Simulation summary

[r²SCAN] LaNi4In6 [I-42m]: N(E) within ~0.4 eV of EF = 0.406 states/eV per atom
[r²SCAN] β-Ti3Au, Cr-for-Ti substitution, 1 in every 24 substituted (remark: doubtful: the cells may be in different spin or electronic states, so their differences needn't come from the stated change): N(E) within ~0.4 eV of EF = 0.842 states/eV per atom, cell spin magnetic moment = 0.603 μ_B